Calculated properties

When a vacancy of O next to interstitial H in theta-Al2O3 (C2/m) (charge 0, spin 1/2, on the O site with 3 Al at a mean 1.79 Å, about Cs symmetry, nucleus: O with 3 Al at 1.76 to 1.86 Å, 1.76 Å from the atom with the most spin, mean of 2 alike) is calculated with PBEsol on HSE06 geometries (remark: this charge is never the stable one), the isotropic ¹⁷O hyperfine coupling a is -48.3 MHz, the axial ¹⁷O hyperfine coupling b (A∥ = a + 2b) is -5.17 MHz, the quadrupole coupling eQVzz/h of ¹⁷O is 2.50 MHz and the net spin on the atom (in its Voronoi cell) is 0.041 electrons. We ran PBEsol on HSE06 geometries on Mg on Hf's site next to Sc on Hf's site in HfO2 (Pca21) (charge 0, spin 1/2, about C1 symmetry, nucleus: O with 2 Hf at 2.05 to 2.07 Å and 1 Sc at 2.16 Å, 2.67 Å from the atom with the most spin) (remark: a lower, rearranged state exists; the electron may be partly the host's own) and found that its isotropic ¹⁷O hyperfine coupling a is -5.30 MHz, its axial ¹⁷O hyperfine coupling b (A∥ = a + 2b) is -13.3 MHz, its quadrupole coupling eQVzz/h of ¹⁷O is 0.94 MHz and its net spin on the atom (in its Voronoi cell) is 0.085 electrons. When a pair made of a substitutional phosphorus impurity at the silicon site and a substitutional phosphorus impurity at the silicon site (P_Si–P_Si) in zircon (ZrSiO₄) (charge +1, spin 1/2, about Cs symmetry, nucleus: O with 1 Si at 1.61 Å and 2 Zr at 2.18 to 2.21 Å, 2.18 Å from the atom with the most spin) is calculated with PBEsol on HSE06 geometries (remark: this charge is never the stable one), the isotropic ¹⁷O hyperfine coupling a is 5.45 MHz, the axial ¹⁷O hyperfine coupling b (A∥ = a + 2b) is -0.89 MHz and the net spin on the atom (in its Voronoi cell) is 0.025 electrons. When a pair made of a substitutional boron impurity at the silicon site and a substitutional boron impurity at the silicon site (B_Si–B_Si) in HfSiO₄ (I4₁/amd) (charge -1, spin 1/2, about C1 symmetry, nucleus: O with 1 B at 1.44 Å and 2 Hf at 2.13 to 2.21 Å, 2.48 Å from the atom with the most spin) is calculated with DD-PBE0 on HSE06 geometries (remark: this charge is never the stable one), the isotropic ¹⁷O hyperfine coupling a is -4.74 MHz, the axial ¹⁷O hyperfine coupling b (A∥ = a + 2b) is -8.10 MHz, the quadrupole coupling eQVzz/h of ¹⁷O is -3.80 MHz and the net spin on the atom (in its Voronoi cell) is 0.044 electrons.